Relaxed structures from a DFT study of C2H5 adsorbed on Mo(110) precovered with 10.7 CO per nm²

They can include metastable forms and reference structures, such as a clean host or a free molecule. Learned potentials proposed many of the starting structures, and made any amorphous part.

A slab (C14H5Mo64O12), relaxed in rev-vdW-DF2 with the first 32 atoms held:
95
Lattice="10.9074 0 0 -3.6358 10.2836 0 0 0 22.5" pbc="T T F"
Mo 0 0 6
Mo 2.727 0 6
Mo 5.454 0 6
Mo 8.181 0 6
Mo -0.909 2.571 6
Mo 1.818 2.571 6
Mo 4.545 2.571 6
Mo 7.272 2.571 6
Mo -1.818 5.142 6
Mo 0.909 5.142 6
Mo 3.636 5.142 6
Mo 6.363 5.142 6
Mo -2.727 7.713 6
Mo 0 7.713 6
Mo 2.727 7.713 6
Mo 5.454 7.713 6
Mo 0.909 1.285 8.226
Mo 3.636 1.285 8.226
Mo 6.363 1.285 8.226
Mo 9.089 1.285 8.226
Mo 0 3.856 8.226
Mo 2.727 3.856 8.226
Mo 5.454 3.856 8.226
Mo 8.181 3.856 8.226
Mo -0.909 6.427 8.226
Mo 1.818 6.427 8.226
Mo 4.545 6.427 8.226
Mo 7.272 6.427 8.226
Mo -1.818 8.998 8.226
Mo 0.909 8.998 8.226
Mo 3.636 8.998 8.226
Mo 6.363 8.998 8.226
Mo 8.176 0.007 10.443
Mo 4.529 2.546 10.443
Mo 1.819 2.589 10.439
Mo 9.991 2.578 10.406
Mo 2.727 7.711 10.432
Mo -3.635 10.281 10.417
Mo 2.712 0 10.48
Mo 7.271 2.577 10.455
Mo 0.925 5.134 10.454
Mo 6.377 5.131 10.452
Mo -1.809 5.164 10.463
Mo 3.655 5.162 10.472
Mo 0.006 7.719 10.502
Mo 5.458 7.703 10.48
Mo 8.172 7.731 10.466
Mo 1.806 10.268 10.456
Mo 0.859 1.312 12.599
Mo -0.91 6.414 12.632
Mo 4.573 6.425 12.642
Mo 0.89 8.985 12.646
Mo 9.058 1.234 12.691
Mo 3.615 1.263 12.654
Mo 6.33 1.264 12.659
Mo 2.737 3.806 12.703
Mo 8.181 3.812 12.693
Mo 0.009 3.892 12.672
Mo 5.482 3.909 12.699
Mo 1.865 6.413 12.738
Mo 7.325 6.427 12.716
Mo -1.799 9.042 12.749
Mo 3.587 8.969 12.656
Mo 6.33 8.952 12.671
C 0.674 7.065 14.292
C 2.91 5.895 14.42
C 8.324 6.044 14.444
C 6.076 7.814 14.36
C 9.105 0.275 14.5
C 3.272 3.123 14.523
C 8.611 3.082 14.548
C -0.374 9.853 14.453
C 5.974 1.478 14.65
C 0.688 1.574 14.606
C 5.893 4.434 14.62
C 3.09 8.914 14.635
H -2.567 9.198 14.613
H 3.313 0.669 14.683
C 0.322 4.306 14.65
H 0.546 9.454 14.923
C -1.569 9.26 15.197
O 0.456 7.212 15.445
O 3.241 5.835 15.539
O 5.903 7.543 15.493
O 9.093 0.078 15.649
O 8.651 5.974 15.565
H -1.357 8.266 15.599
O 3.4 2.898 15.661
O 8.7 2.933 15.698
O 5.852 1.502 15.799
O 0.654 1.638 15.762
O 0.431 4.469 15.787
O 6.004 4.62 15.757
O 2.903 8.84 15.773
H -1.9 9.916 16.014

A slab (C14H5Mo64O12), relaxed in rev-vdW-DF2 with the first 32 atoms held:
95
Lattice="10.9074 0 0 -3.6358 10.2836 0 0 0 22.5" pbc="T T F"
Mo 0 0 6
Mo 2.727 0 6
Mo 5.454 0 6
Mo 8.181 0 6
Mo -0.909 2.571 6
Mo 1.818 2.571 6
Mo 4.545 2.571 6
Mo 7.272 2.571 6
Mo -1.818 5.142 6
Mo 0.909 5.142 6
Mo 3.636 5.142 6
Mo 6.363 5.142 6
Mo -2.727 7.713 6
Mo 0 7.713 6
Mo 2.727 7.713 6
Mo 5.454 7.713 6
Mo 0.909 1.285 8.226
Mo 3.636 1.285 8.226
Mo 6.363 1.285 8.226
Mo 9.089 1.285 8.226
Mo 0 3.856 8.226
Mo 2.727 3.856 8.226
Mo 5.454 3.856 8.226
Mo 8.181 3.856 8.226
Mo -0.909 6.427 8.226
Mo 1.818 6.427 8.226
Mo 4.545 6.427 8.226
Mo 7.272 6.427 8.226
Mo -1.818 8.998 8.226
Mo 0.909 8.998 8.226
Mo 3.636 8.998 8.226
Mo 6.363 8.998 8.226
Mo 2.727 0.004 10.437
Mo 5.45 0.005 10.447
Mo 8.164 0.008 10.447
Mo -0.906 2.57 10.444
Mo 1.812 2.572 10.45
Mo 7.274 2.559 10.434
Mo -1.816 5.151 10.446
Mo -2.717 7.693 10.442
Mo -0.001 7.722 10.449
Mo 2.712 7.722 10.439
Mo 4.552 2.583 10.45
Mo 0.905 5.145 10.451
Mo 6.374 5.131 10.481
Mo 3.642 5.158 10.471
Mo 5.459 7.703 10.5
Mo 7.259 10.264 10.47
Mo 8.197 3.824 12.627
Mo 4.558 6.434 12.634
Mo 6.374 8.978 12.617
Mo 0.906 1.283 12.687
Mo 3.651 1.286 12.688
Mo 6.361 1.321 12.692
Mo 9.09 1.274 12.69
Mo -0.007 3.859 12.693
Mo 2.737 3.866 12.684
Mo 5.504 3.874 12.655
Mo -0.932 6.424 12.666
Mo 1.819 6.434 12.68
Mo -1.86 8.971 12.685
Mo 0.901 8.993 12.685
Mo 3.625 8.999 12.667
Mo 7.227 6.427 12.752
C 9.922 0.629 14.423
C 4.47 0.65 14.441
C 3.63 3.255 14.393
C 5.856 5.553 14.44
C 2.555 5.76 14.441
C 4.517 8.45 14.384
C 1.753 0.756 14.458
C 7.155 0.939 14.526
C 0.69 3.288 14.513
C -0.371 5.837 14.526
C 1.574 8.317 14.486
C 8.609 3.477 14.584
H 8.031 6.229 14.574
C -1.522 8.356 14.586
H 5.844 4.444 14.663
H 4.94 5.939 14.923
C 7.045 6.152 15.179
O 10.104 0.35 15.543
O 3.935 3.178 15.521
O 4.819 8.274 15.504
O 4.608 0.532 15.593
O 1.919 0.679 15.608
O 2.772 5.661 15.586
H 6.825 7.138 15.602
O 1.731 8.195 15.633
O 7.329 0.824 15.67
O 0.856 3.181 15.659
O 8.728 3.375 15.735
O -0.252 5.727 15.678
O -1.474 8.203 15.736
H 7.412 5.484 15.973

A slab (C14H5Mo64O12), relaxed in rev-vdW-DF2 with the first 32 atoms held:
95
Lattice="10.9074 0 0 -3.6358 10.2836 0 0 0 22.5" pbc="T T F"
Mo 0 0 6
Mo 2.727 0 6
Mo 5.454 0 6
Mo 8.181 0 6
Mo -0.909 2.571 6
Mo 1.818 2.571 6
Mo 4.545 2.571 6
Mo 7.272 2.571 6
Mo -1.818 5.142 6
Mo 0.909 5.142 6
Mo 3.636 5.142 6
Mo 6.363 5.142 6
Mo -2.727 7.713 6
Mo 0 7.713 6
Mo 2.727 7.713 6
Mo 5.454 7.713 6
Mo 0.909 1.285 8.226
Mo 3.636 1.285 8.226
Mo 6.363 1.285 8.226
Mo 9.089 1.285 8.226
Mo 0 3.856 8.226
Mo 2.727 3.856 8.226
Mo 5.454 3.856 8.226
Mo 8.181 3.856 8.226
Mo -0.909 6.427 8.226
Mo 1.818 6.427 8.226
Mo 4.545 6.427 8.226
Mo 7.272 6.427 8.226
Mo -1.818 8.998 8.226
Mo 0.909 8.998 8.226
Mo 3.636 8.998 8.226
Mo 6.363 8.998 8.226
Mo 8.165 0.013 10.438
Mo 4.526 2.546 10.446
Mo 1.808 2.577 10.436
Mo 9.992 2.581 10.405
Mo 3.633 5.132 10.426
Mo -2.726 7.723 10.45
Mo 2.737 7.711 10.446
Mo 2.714 0 10.481
Mo 7.268 2.583 10.454
Mo 0.926 5.137 10.453
Mo 6.361 5.138 10.456
Mo -1.809 5.163 10.463
Mo 0.005 7.72 10.505
Mo 5.458 7.716 10.479
Mo 1.81 10.269 10.463
Mo 7.258 10.252 10.464
Mo 0.86 1.326 12.602
Mo -0.904 6.422 12.631
Mo 0.895 8.987 12.648
Mo 6.37 8.997 12.62
Mo 3.607 1.262 12.656
Mo 6.327 1.271 12.666
Mo 9.048 1.26 12.678
Mo 2.738 3.817 12.693
Mo 8.173 3.821 12.7
Mo 0.008 3.895 12.671
Mo 5.47 3.9 12.692
Mo 1.872 6.415 12.735
Mo 7.323 6.438 12.696
Mo 4.594 6.473 12.7
Mo 3.607 8.993 12.68
Mo -1.798 9.017 12.759
C 0.707 7.049 14.305
C 5.607 7.261 14.311
C 9.03 0.258 14.445
C 2.937 5.897 14.44
C 8.302 6.076 14.437
C 3.195 3.117 14.53
C -0.422 9.842 14.457
C 5.877 1.469 14.634
C 0.624 1.555 14.602
C 8.567 3.054 14.551
C 5.852 4.359 14.644
C 3.026 8.967 14.634
H -2.598 9.099 14.596
H 3.261 0.655 14.693
C 0.278 4.303 14.656
H 0.502 9.437 14.913
C -1.608 9.234 15.199
O 5.855 7.549 15.429
O 0.46 7.198 15.451
O 3.159 5.82 15.584
O 8.62 6.005 15.56
H -1.373 8.258 15.631
O 5.436 10.272 15.581
O 3.298 2.887 15.668
O 8.645 2.893 15.7
O 5.721 1.478 15.782
O 0.561 1.61 15.757
O 0.374 4.46 15.795
O 5.968 4.533 15.78
O 2.819 8.892 15.769
H -1.986 9.903 15.983

A slab (C14H5Mo64O12), relaxed in rev-vdW-DF2 with the first 32 atoms held:
95
Lattice="10.9074 0 0 -3.6358 10.2836 0 0 0 22.5" pbc="T T F"
Mo 0 0 6
Mo 2.727 0 6
Mo 5.454 0 6
Mo 8.181 0 6
Mo -0.909 2.571 6
Mo 1.818 2.571 6
Mo 4.545 2.571 6
Mo 7.272 2.571 6
Mo -1.818 5.142 6
Mo 0.909 5.142 6
Mo 3.636 5.142 6
Mo 6.363 5.142 6
Mo -2.727 7.713 6
Mo 0 7.713 6
Mo 2.727 7.713 6
Mo 5.454 7.713 6
Mo 0.909 1.285 8.226
Mo 3.636 1.285 8.226
Mo 6.363 1.285 8.226
Mo 9.089 1.285 8.226
Mo 0 3.856 8.226
Mo 2.727 3.856 8.226
Mo 5.454 3.856 8.226
Mo 8.181 3.856 8.226
Mo -0.909 6.427 8.226
Mo 1.818 6.427 8.226
Mo 4.545 6.427 8.226
Mo 7.272 6.427 8.226
Mo -1.818 8.998 8.226
Mo 0.909 8.998 8.226
Mo 3.636 8.998 8.226
Mo 6.363 8.998 8.226
Mo 4.526 2.547 10.444
Mo 1.804 2.577 10.436
Mo 9.992 2.577 10.439
Mo 0.934 5.135 10.433
Mo 2.748 7.699 10.427
Mo 7.265 10.278 10.421
Mo 2.712 0.006 10.482
Mo 8.175 0.001 10.457
Mo 7.283 2.579 10.464
Mo 3.646 5.134 10.455
Mo 6.354 5.143 10.46
Mo -1.798 5.179 10.451
Mo 0.005 7.724 10.494
Mo 5.454 7.708 10.466
Mo 8.166 7.74 10.462
Mo 1.818 10.271 10.471
Mo -0.914 6.405 12.607
Mo 0.911 8.96 12.601
Mo 3.608 1.277 12.663
Mo 6.319 1.304 12.693
Mo 9.091 1.265 12.698
Mo 0.891 1.354 12.653
Mo 2.759 3.84 12.653
Mo 8.169 3.813 12.702
Mo -0.017 3.866 12.665
Mo 5.474 3.905 12.706
Mo 1.818 6.407 12.685
Mo 7.316 6.435 12.696
Mo 4.525 6.45 12.711
Mo -1.793 9.041 12.729
Mo 3.617 9.027 12.698
Mo 6.348 8.979 12.684
C 5.321 1.977 14.344
C 8.251 5.988 14.431
C 0.867 6.739 14.425
C -0.29 9.687 14.448
C 9.68 0.623 14.543
C 7.99 2.926 14.535
C 5.53 4.837 14.528
C 3.709 7.057 14.488
C 6.365 8.115 14.526
C 3.151 9.843 14.509
C 1.415 1.705 14.574
H -2.485 9.128 14.628
H 3.478 0.467 14.75
C -0.305 3.986 14.687
C 2.67 4.271 14.653
H 0.634 9.197 14.836
C -1.484 9.118 15.198
O 4.959 2.083 15.459
O 0.558 6.855 15.549
O 8.546 5.912 15.561
O 3.515 7.186 15.63
H -1.319 8.101 15.562
O 9.832 0.487 15.689
O 1.595 1.785 15.72
O 7.876 2.724 15.675
O 5.614 5.043 15.669
O 6.358 7.907 15.673
O 3.023 10.014 15.655
O -0.365 4.012 15.836
O 2.667 4.425 15.796
H -1.777 9.764 16.039
